Simulation summary

[hybrid DFT (HSE06)] TaNi [P4/mmm]: formation energy = -0.07 eV per atom
[DFT (r2SCAN)] TaSnPtS6 [Cm]: density of states within about 0.2 eV of the Fermi level = 0.405 states/eV per atom